Simulation summary

Task: estimate the r²SCAN result for Al2GaIn3Mn6 [Cm].
Answer: density 6.786 g cm⁻³, mean nearest-neighbor separation 2.759 Å, unit-cell edge length a 8.144 Å, unit-cell edge length b 7.831 Å, c-axis lattice parameter 6.449 Å and cell angle beta (conventional cell) 108.3 °

Task: estimate the PBEsol result for U4PdPt3Au16 [P-43m].
Answer: density 17.94 g cm⁻³, mean nearest-neighbor separation 2.840 Å, unit-cell edge length a 7.628 Å, avg. distance from Pd to its 16 NNs 3.197 Å and avg. distance from Pt to its 16 NNs 3.197 Å

Task: estimate the r²SCAN result for Bi5La3Nb [P6_3/mcm].
Answer: density 9.563 g cm⁻³, mean nearest-neighbor separation 3.146 Å, unit-cell edge length a 9.808 Å, c-axis lattice parameter 6.481 Å and avg. distance from Nb to its 8 NNs 3.049 Å

Q: What does r²SCAN give for HfO3Zr [C2/m]?
A: The density is 8.126 g cm⁻³, the mean nearest-neighbor separation is 2.164 Å, the unit-cell edge length a is 5.549 Å, the unit-cell edge length b is 9.164 Å, the c-axis lattice parameter is 5.374 Å and the cell angle beta (conventional cell) is 108.1 °.

Q: What does PBEsol give for V2NiRu7Si6 [Fmm2]?
A: The density is 8.705 g cm⁻³, the mean nearest-neighbor separation is 2.433 Å, the unit-cell edge length a is 8.182 Å, the unit-cell edge length b is 8.204 Å, the c-axis lattice parameter is 11.78 Å and the avg. distance from Ru to its 14 NNs is 2.695 Å.

Task: estimate the r²SCAN result for BrCsI2Pb [Cmc2_1].
Answer: density 5.090 g cm⁻³, mean nearest-neighbor separation 3.274 Å, unit-cell edge length a 4.656 Å, unit-cell edge length b 15.15 Å, c-axis lattice parameter 12.47 Å and avg. distance from I to its 2 NNs 3.236 Å

Q: What does r2SCAN+D3(BJ) give for AuN2Se [P-1]?
A: The density is 5.543 g cm⁻³, the mean nearest-neighbor separation is 1.768 Å, the unit-cell edge length a is 3.656 Å, the unit-cell edge length b is 6.180 Å, the c-axis lattice parameter is 8.150 Å and the avg. distance from Se to its 3 NNs is 2.463 Å.

Task: estimate the r²SCAN result for Ag2Sc2Se5Sr2Te [Cm].
Answer: density 5.401 g cm⁻³, mean nearest-neighbor separation 2.712 Å, unit-cell edge length a 13.82 Å, unit-cell edge length b 4.077 Å, c-axis lattice parameter 10.99 Å and cell angle beta (conventional cell) 95.33 °

Task: estimate the r²SCAN result for Pt3SeTe2 [R32].
Answer: density 12.18 g cm⁻³, mean nearest-neighbor separation 2.716 Å, unit-cell edge length a 7.192 Å, c-axis lattice parameter 16.79 Å, avg. distance from Te to its 6 NNs 2.781 Å and avg. distance from Se to its 6 NNs 2.769 Å

Task: estimate the r²SCAN result for Al4Ga3In3P6Sb4 [Cm].
Answer: density 4.375 g cm⁻³, mean nearest-neighbor separation 2.474 Å, unit-cell edge length a 34.06 Å, unit-cell edge length b 4.145 Å, c-axis lattice parameter 7.192 Å and cell angle beta (conventional cell) 93.90 °

Q: What does r²SCAN give for CoNb4Rh3 [Fmm2]?
A: The density is 10.01 g cm⁻³, the mean nearest-neighbor separation is 2.701 Å, the unit-cell edge length a is 5.582 Å, the unit-cell edge length b is 9.069 Å, the c-axis lattice parameter is 9.693 Å and the avg. distance from Rh to its 12 NNs is 2.789 Å.

Task: estimate the r²SCAN result for Ge2SiTa3V3 [P-62m].
Answer: density 10.62 g cm⁻³, mean nearest-neighbor separation 2.540 Å, unit-cell edge length a 6.755 Å, c-axis lattice parameter 3.438 Å, avg. distance from Ge to its 6 NNs 2.628 Å and avg. distance from Si to its 6 NNs 2.416 Å